Simulation summary

In₂La₆N (111) in Fm3̄m, film 17.5 angstroms in thickness by PBEsol -> vacuum work function 3.1 eV